Sc11Mg9Pd4 (space group Cmmm); r2SCAN; volume 21.6 Å³ per atom